## C (Fd-3m), N on C's site next to Si on C's site, charge -1, atom: Si with 1 N at 1.62 Å and 3 C at 1.74 to 1.81 Å, part of the defect
HSE06 ΔSCF on r2SCAN geometries results
remark: such values missed their lab check; the frozen core may make Si's shifts 10 to 20% too large
Si 2p BE shift referenced to the silicon-on-carbon defect with charge 0: -0.69 eV

## Fe-doped monoclinic HfO2 (P21/c) with Fe on 18.8% of cation sites and charge-compensating vacancies on 4.69% of O sites, no applied stress, one SQS realization with cell contents Hf26Fe6O61
DFT-r2SCAN results
remark: not checked against measurements
smallest pseudocubic lattice constant: 5.111 Å
pseudocubic lattice parameter bpc, with apc ≤ bpc ≤ cpc: 5.122 Å
longest pseudocubic lattice constant: 5.282 Å

## rupture of the Si–Ge bond of Si(GeH3)(OH)2-GeH3 (a molecular model of SiGe) on water attack assisted by 1,2-diaminoethane in aqueous medium, with 3 extra explicit water molecules and 1 M etchant, via an associative route
ωB97M-V/C-PCM//B3LYP-D4 results
remark: this method missed its lab check; the change with temperature is unreliable; ωB97M-V's barriers for Ge and SiGe are far above those from measured etch rates
log10 k (Eyring, per bond, k in s⁻¹, 80 °C, 1 M etchant): 6.4

## Ru(EtCp)2 adsorbed on Ir(111), with a quarter layer of O in fcc hollows (2×2), molecularly adsorbed at 0.98 per nm²
r2SCAN+rVV10 results
remark: partly dissociated, with a bond stretched by over 18%
surface deformation energy: 0.15 eV
E_def(adsorbate): 1.93 eV
E_int between the deformed adsorbate and surface: -3.72 eV
non-local van der Waals contribution to the adsorption energy: -1.08 eV

## gas-phase reaction e + PbF → F⁺ + Pb + 2e
B2GP-PLYP-D3(BJ)//ωB97X-D3(BJ) results
remark: not checked against measurements; an atom's spin-orbit lowering may be too small
0 K thermochemical limit for the reaction: 21.48 eV

## amorphous SiO2 with 4.1 OH per 100 Å² of surface, reaction Mo(CO)6 → Mo(CO)5* + CO at a full inhibitor layer of HCOOH (bound by HCOOH + OH* → CHO2* + H2O; 4.1 per nm²), less one molecule per cell,, surface cell area 1.45 nm², p = 10 Pa
transition-state theory on HSE06-D3(BJ)//r2SCAN+rVV10 results
remark: not checked against measurements; one patch of a glass that a learned potential made; the slab has a lower form; with estimated vibrations
common logarithm of the forward reaction rate coefficient (per second, from the adsorbed state) at 250 °C: -4.2

## thermally activated ALD of PtSi using Pt(PF3)4/SiH2Cl2 cycles on PtSi(011) terminated by silicon (cell edges b < a < c), doses: 10 Pa for 2 s then 100 Pa for 10 s, with 5 s purges
a mean-field microkinetic model on r2SCAN+rVV10//rev-vdW-DF2 (worse than guessing on published processes) results
remark: this model missed its lab check; growth from the precursor alone may be false; saturation is unsure, as dense layers rebuild the surface; no growth of PtSi; that may be false, as this functional puts deposition too far uphill
net per-cycle Pt growth at 100 °C: 0.00 atoms/nm²
net per-cycle Si growth at 100 °C: 0.00 atoms/nm²
net per-cycle Pt growth at 200 °C: 0.00 atoms/nm²
net per-cycle Si growth at 200 °C: 0.00 atoms/nm²

## reaction Ta((CH3)3CN)(N(CH3)2)2* → Ta((CH3)3CN)(N(CH3)2)* + N(CH3)2* on Al-terminated Al3Ta(110)
harmonic transition-state theory on r2SCAN+rVV10//rev-vdW-DF2 results
remark: the same calculation in rev-vdW-DF2 missed its lab check on barriers
log10 of the forward rate constant in s⁻¹ at 200 °C: 5.5
log10 of the forward rate constant in s⁻¹ at 300 °C: 6.8
log10 of the forward rate constant in s⁻¹ at 400 °C: 7.8
log₁₀(k_−1/s⁻¹), reverse step, per site with θ = 1 for each reacting adsorbate, T = 300 °C: 3.5

## interstitial oxygen in amorphous indium gallium zinc oxide (In:Ga:Zn = 2:1:1), site with a peroxide configuration at q = 0, O–Ga = 2.05 Å and O–In = 2.49, 2.60 Å on one O, O–In = 2.15, 2.21 Å on the other
DFT-r2SCAN results
remark: a learned potential made the glass; not checked against measurements, and a related check on crystals missed; the RPA puts such levels lower in energy; one site in one model; includes a lasting rearrangement of the glass
charge-state transition level (2−/0) under the CBM: 0.65 eV

## amorphous In-Ga-Zn-O (In:Ga:Zn = 2:1:2), Ga atom (bonded to 4 O; 3.23 Å from the defect) at an O vacancy (charge +2; the missing O was bonded to 2 In, 1 Ga and 1 Zn; nearest metals Ga at 2.1 Å, Zn at 2.4 Å, In at 2.4 Å, In at 2.6 Å and Ga at 3.2 Å)
HSE06 on r2SCAN geometries results
remark: such values missed their lab check; a learned potential made the glass
⁷¹Ga quadrupole coupling constant (C_Q): -24.7 MHz

## self-trapped holes (a peroxide at charge +2) in amorphous In-Ga-Zn oxide (In:Ga:Zn = 2:3:1), charge +2, as a peroxide ion, with O bonded to Ga at 1.91 Å, Zn at 2.13 Å, and O bonded to Zn at 1.98 Å, In at 2.18 Å
DFT-r2SCAN results
remark: a learned potential made the glass; the holes would rather be in the valence band
r(O–O): 1.484 Å
highest local vibrational mode frequency of the defect (harmonic, frozen host): 863 cm^-1
mean Bader charge on those oxygen atoms: -0.71 e

## Rh(CO) on O-precovered Rh(111) (7.9 O/nm²), slab cell with a surface area of 1.01 nm²
optB88-vdW//rev-vdW-DF2 results
remark: the same calculation in rev-vdW-DF2 missed its lab check on clean surfaces; the layer rearranges into a higher form than its reference, and a lower one may exist; the search may have missed a lower arrangement of the layer
ΔEf [Rh(s), CH4(g), H2O(g), H2(g) reference]: 2.91 eV
ΔΔE_ads vs. clean surface (positive = weaker binding): 0.99 eV

## lanthanum silicide (LaSi2) (No. 141), Si_La center
r2SCAN + dilute-defect thermodynamics results
remark: not checked against measurements
effective defect formation energy E_f,eff from the local Arrhenius slope of concentration at 300 °C, stoichiometric compound: 1.50 eV
effective defect formation energy E_f,eff from the local Arrhenius slope of concentration at 300 °C, off-stoichiometric with 0.2 at.% excess La: 3.76 eV
effective defect formation energy E_f,eff from the local Arrhenius slope of concentration at 300 °C, off-stoichiometric with 0.2 at.% excess Si: 0.36 eV

## gas-phase dissociative electron attachment e⁻ + MoCl4(PMe3) → MoCl4⁻ + PMe3
r2SCAN-D4//ωB97X-D3(BJ) results
remark: not checked against measurements
0 K thermochemical limit for the reaction: -1.12 eV

## gaseous MeCHO, name: acetaldehyde
ωB97X-D3(BJ) results
r_min(C–H bond): 1.090 Å
longest C–H bond length: 1.111 Å
d(C–C): 1.503 Å
r(C–O): 1.203 Å

## c-Si, As_Si-F_i pair, charge +1, spin 1/2, about Cs symmetry, nucleus: Si with 3 Si at 2.34 to 2.35 Å and 1 As at 2.39 Å, 3.44 Å from the atom with the most spin
DFT-HSE06 results
remark: this charge is never the stable one; probably depends on the cell's size; the isotropic part lacks core polarization
weakest principal silicon-29 hyperfine coupling: -21.8 MHz
intermediate-magnitude principal value of the ²⁹Si hyperfine tensor: -22.4 MHz
largest-magnitude principal value of the ²⁹Si hyperfine tensor: -22.8 MHz